DFT results

[r²SCAN] LiYbAlCl6 (#163): me* = 1.20 mₑ